Simulation summary

## Zr3RuCu2 intermetallic (space group #123)
DFT-r2SCAN results
ε1 at 633 nm: -2.7
imaginary part of the dielectric function at 633 nm: 20

## NaLi3Ge2 (space group Pnma)
DFT-r2SCAN results
ε1 at 633 nm: 4.4
imaginary part of the dielectric function at 633 nm: 5.1

## Sc4Sb2AsTe (space group #10)
DFT-r2SCAN results
ε1 at 633 nm: 8.1
imaginary part of the dielectric function at 633 nm: 11

## TiTaBi intermetallic (space group #129)
r²SCAN+rVV10 results
ε1 at 633 nm: 0.71
imaginary part of the dielectric function at 633 nm: 12

## LaHf4N6 (space group Cmcm)
DFT-r2SCAN results
ε1 at 633 nm: 4.7
imaginary part of the dielectric function at 633 nm: 0.92

## silver beryllium tin telluride Ag2BeSnTe4 (space group #121)
r²SCAN+rVV10 results
ε1 at 633 nm: 9.5
imaginary part of the dielectric function at 633 nm: 3.1

## La2HfZrPt2 intermetallic (space group #72)
DFT-r2SCAN results
ε1 at 633 nm: 0.93
imaginary part of the dielectric function at 633 nm: 19

## mercury bismuth antimonide HgBiSb (space group #12)
r²SCAN+rVV10 results
ε1 at 633 nm: -31
imaginary part of the dielectric function at 633 nm: 9.7